Computed values

optB88-vdW//rev-vdW-DF2 run on reaction Rh(CH2CHCHCH2)(Cp)* → Rh(CH2CHCHCH)(Cp)* + H* on Rh(111) precovered with 7.6 CO per nm², simulation cell of 1.57 nm² in the surface plane (remark: the same calculation in rev-vdW-DF2 missed its lab check on clean surfaces' barriers; only an estimate, as no saddle converged) finished: transition-state energy referenced to the vapor-phase reactant = -1.54 eV
optB88-vdW//rev-vdW-DF2 run on elementary step H2O2* → OOH* + H* on (CH3)3CN-covered Mo(110) with 2.9 preadsorbed (CH3)3CN per nm², simulation cell of 1.75 nm² in the surface plane (remark: the same calculation in rev-vdW-DF2 missed its lab check on clean surfaces' barriers; only an estimate, as no saddle converged; a reactant or product has no intact minimum) finished: transition-state energy referenced to the vapor-phase reactant = -1.05 eV